Simulation summary

* bare Cu(111) versus methylated amorphous SiO2 (a model of SiOCH), with 2.8 Si-CH3 and 1.4 OH per nm², initial uptake of RuO4 after the inhibitor acetic acid (100 Pa; a layer with a one-molecule gap in each cell wherever it stays, which leaves SiOCH with none), precursor at 10 Pa: transition-state theory on rev-vdW-DF2//r²SCAN+rVV10 (no better than guessing on published processes) (remark: this method missed its lab check on sticking probabilities; first steps on ideal surfaces, not a film's selectivity; one patch of a glass that a learned potential made; the slab may have a lower form; this approach missed its lab check on selectivity; uptake on Cu(111) is rough; uptake on SiOCH may be too low) log10[uptake rate on Cu(111) / uptake rate on SiOCH] at 150 °C 13.8, log10[uptake rate on Cu(111) / uptake rate on SiOCH] at 350 °C 10.6